Relaxed structures from a DFT study of the gas-phase protolysis WO2Cl2 + H2O2 → WO2(OOH)Cl + HCl

They can include metastable forms and fragments. Learned potentials proposed many of the starting structures.

A free molecule (1 Cl, 1 H, 4 O and 1 W atoms, singlet), relaxed in ωB97X-D3(BJ):
7
pbc="F F F"
W 0.331 0.545 -0.323
Cl -1.221 2.126 0.161
O 1.503 0.46 0.899
O 1.118 1.016 -1.746
O -0.281 -1.248 -0.699
O -0.987 -1.157 0.565
H -0.463 -1.742 1.143

The reactants' complex (2 Cl, 2 H, 4 O and 1 W atoms, singlet), relaxed in ωB97X-D3(BJ):
9
pbc="F F F"
W 0.632 0.76 -0.654
Cl -0.149 2.282 0.859
Cl -0.65 0.027 -2.363
O 1.804 1.673 -1.446
O 1.505 -0.515 0.062
O -0.838 -1.831 0.777
H 0.136 -1.804 0.67
O -1.161 -0.458 0.594
H -1.28 -0.131 1.501
